Simulation summary

Formula & Symmetry & Theory & Remark & Energy of mixing from Ag3TlTiS4 and Au3TlTiS4 in the P-43m structure [meV/atom] \\
\hline
AgAu$_2$TlTiS$_4$ & P$\bar{4}$2m, no. 111 & hybrid DFT (HSE06) & doubtful: it includes the strain energy of another functional's geometry & -1.015 \\